Calculated properties

When In3Ga2Al3P8 [Pm] is calculated with r2SCAN meta-GGA, the unit-cell edge length a is 6.889 Å, the unit cell dimension b is 3.980 Å and the unit-cell parameter c is 13.24 Å. We ran r2SCAN meta-GGA on a two-dimensional (2D) nanosheet of InSbGeTe4 [R3m] (2-layer) (remark: doubtful: the gap is so narrow that the bands may be crossed or inverted) and found that its calculated VBM–CBM gap is 0.12 eV. We ran DFT (PBEsol) on cerium substituting for molybdenum (Ce_Mo) in scheelite-type SrMoO4 [I41/a] (1 of 4 replaced) and found that its unit-cell edge length a is 5.485 Å, its unit-cell parameter c is 11.74 Å, its average of the 4 shortest interatomic distances from the doping site is 2.042 Å and its volumetric strain based on volume per atom is 2.458 %. We ran PET-OMAD-S (machine-learned potential) on a neutral scandium antisite on the zinc site (Sc_Zn) (site 1 of 3) in ScAu4Zn3 [P4/mmm] (relative to the pure elements, supercell of 32 atoms) and found that its ΔE_f is -0.44 eV. When a neutral Sn interstitial in Sn3Ge2Se10 [P-1] (30-atom cell, from the pure elements) is calculated with MACE-MPA-0 (machine-learned potential) (remark: doubtful: it includes the strain energy of another functional's geometry), the ΔE_f is -0.01 eV. We ran DFT (PBEsol) on Pd substituting for Nb in NbTe4 [C2/c] (1 in 6) (remark: doubtful) and found that its ΔE_sub is 2.16 eV. When mercury substituting for zinc (Hg_Zn) (site 2 of 2) in Zn3Ta2O8 [C2/c] (1 of 6 replaced) is calculated with r2SCAN+D3(BJ)-ATM, the ΔE_sub is 3.09 eV. When a Ca6PdAu5(010) slab [Cmmm] (slab thickness = 7.5 Å) is calculated with r2SCAN meta-GGA, the mean nearest-neighbour (NN) spacing is 3.019 Å, the slab thickness between the outermost nuclei is 5.012 Å and the minimum distance between any two atoms is 2.951 Å. We ran DFT (PBEsol) on Se substituting for C in V4AlC2 [Cmcm] (1 in 12) and found that its N(E) within ~0.4 eV of E_F is 0.686 states/eV per atom. We ran BEEF-vdW on ScZrRuCo [F-43m] (remark: doubtful: it includes the strain energy of another functional's geometry) and found that its E_f is -0.51 eV/atom. When a Nb8Ir(010) slab [Fmmm] (slab thickness = 9.7 Å) is calculated with PBEsol+DMFT, the long-time d-shell moment in the paramagnet (maximum over sites) is 0.300 μ_B, the largest unscreened (instantaneous) d-shell local moment is 1.831 μ_B and the quasiparticle mass enhancement factor m*/m_b is 1.139. When nitrogen substituting for oxygen (N_O) in Sr2ScRuO6 [R-3] (1 of 18 replaced) is calculated with DFT (PBEsol) (remark: not the ground state; doubtful: the moment doesn't fit the electron count, so bands are partly filled on this k-mesh), the calculated highest occupied to lowest unoccupied eigenvalue gap is 0.000 eV. We ran HSE06 hybrid DFT on an Y4ZnGa3(100) slab [Imm2] (slab thickness = 6.0 Å) and found that its work function φ is 3.10 eV. When BaPdTe [P63/mmc] is calculated with r2SCAN meta-GGA, the calculated width of the largest electronic gap close to E_F is 0.278 eV and the calculated highest occupied to lowest unoccupied eigenvalue gap is 0.278 eV. We ran DFT-LDA on a Hf3Nb2C3N2(001) slab [I4/mmm] (slab thickness = 11.3 Å) (remark: doubtful: it includes the strain energy of another functional's geometry) and found that its surface energy is 2.49 J m-2. When oxygen substituting for selenium (O_Se) in α-GeSe (1 of 16 replaced) is calculated with DFT-LDA, the ΔE_sub is -1.54 eV.